crystal	symmetry	case	functional	result
Cd4BiTeSBr	I-4m2, #119	-	rVV10	average DOS within approximately ±0.2 eV of the Fermi level 0.385 states/eV per atom
D022 tantalum trialuminide	-	biaxially strained by -1.5% in the (100) plane	vdW-DF3-opt2	average DOS within approximately ±0.2 eV of the Fermi level 0.163 states/eV per atom; average Fermi velocity 3.281 10⁵ m/s; energy difference ΔE with respect to the unstrained lattice 6.351 meV atom⁻¹; half-trace of the in-plane stress tensor (compression negative) -4.414 GPa
SrAgSi3	I4mm	on the lattice of SrAgGe3	DFT-PBEsol	average DOS within approximately ±0.2 eV of the Fermi level 0.264 states/eV per atom; isotropically averaged Drude plasma energy 5.062 eV; ħω_p,ab 5.961 eV; Drude plasma frequency for light polarized along c 2.409 eV; direction-averaged resistivity scaling figure of merit (ρ0λ) 18.16 10⁻¹⁶ Ω m²; resistivity–mean free path product in the basal plane 13.51 10⁻¹⁶ Ω m²
ZrCuIn2	P4/mmm	on the lattice of ZrAgIn2	LAK	average DOS within approximately ±0.2 eV of the Fermi level 0.358 states/eV per atom; average Fermi velocity 6.065 10⁵ m/s
vanadium monoselenide (VSe)	P-6m2, #187	-	DFT-r2SCAN	average DOS within approximately ±0.2 eV of the Fermi level 0.868 states/eV per atom; average Fermi velocity 3.025 10⁵ m/s
CaCuRuGe2	I-4m2, #119	-	HISS	average DOS within approximately ±0.2 eV of the Fermi level 0.451 states/eV per atom
Ta2NbIn	P4/mmm, #123	-	HSE12	average DOS within approximately ±0.2 eV of the Fermi level 0.368 states/eV per atom
Pd3S2	R32, #155	-	DFT-HSE06	average DOS within approximately ±0.2 eV of the Fermi level 0.295 states/eV per atom